Calculated properties

With DFT-r2SCAN, we obtain for OsFeLa2N5 (space group P4/mmm, no. 123) a magnetization M of 0.2 μB per atom. Calculations on PdPoF4 (space group I4/mcm) (no spin) with r2SCAN+rVV10 yield an E_form of -1.5 eV per atom. Calculations on Al2CdSeS3 (space group P1, no. 1) with DFT-r2SCAN yield an E_form of -1.1 eV per atom. With DFT-r2SCAN, we obtain for orthorhombic CdKF3 an E_form of -2.7 eV per atom. Calculations on OsZr5C3 (space group P4/nmm, no. 129) with DFT-r2SCAN yield an E_form of -0.8 eV per atom. In experiments on LaP3O9 (amorphous), the density is 3.26 g/cm³ (melt-quenched glass). With DFT-r2SCAN, we obtain for LaP3O9 (space group C2221) a crystal density of 3.42 g/cm³, an energy relative to competing phases of -10 meV atom⁻¹ and an energy of cohesion of 5.78 eV per atom. Calculations on MoPO4 (space group Pnma) (transition: Néel) with r2SCAN+U fit to orders yield a mean-field T_N from exchange constants fitted to magnetic orderings of 105 K and a Weiss constant from a fit to ordered spin states of -109 K. With DFT-HSE06, we obtain for AuCuBr4 (space group P42/m, no. 84) a calculated direct gap Eg^dir of 1.33 eV. Calculations on BaP2 (space group C2/c, no. 15) with diffusion Monte Carlo on cohesion (with LDA's fixed nodes, against r2SCAN+rVV10) yield a DMC correction to E_coh of -0.26 eV per atom. As measured, NaH (rock-salt, Fm-3m) has a formation enthalpy of -56.3 kJ/mol (298 K). With DFT-r2SCAN, we obtain for NaH (space group P63/mmc, no. 194) an E_form of -0.3 eV per atom. Calculations on LiNa3O2 (space group P42/mnm, no. 136) with DFT-r2SCAN yield an E_form of -1.4 eV per atom. Calculations on CsCaO3H3 (space group R3, no. 146) with r2SCAN+rVV10 yield an E_form of -1.8 eV per atom.